DFT results

Calculations on interphase-boundary diffusion of Zr along coincidence-matched Ir(111)/O-terminated α-quartz SiO₂(0001) (13:4 surface unit cells, twist angle 13.9°, in-plane strain in SiO₂ of -0.4% and -0.4%) with DFT (PBEsol) (remark: the same calculation in r2SCAN missed its lab check; an idealized interface) yield an activation energy for migration of the Zr–vacancy pair on Ir sites along [1̄01] of 3.37 eV and an activation energy for migration of the Zr–vacancy pair on Ir sites along [12̄1] of 3.37 eV.